Simulation summary

bare C54-TiSi2(001), reaction MoO2Br2 → MoO2* + Br* + Br* (in which further bonds part too), 1.57 nm² cell
functional: r2SCAN+rVV10
remark: its electronic state is in doubt; other bonds change too; the slab has a lower form
Mo-Br distance at the transition state (a bond that the reaction breaks): 2.94 Å
lower bound on the transition state's imaginary frequency: 76 cm-1
zero-point correction to the transition-state energy (relative to the separated reactants): 0.01 eV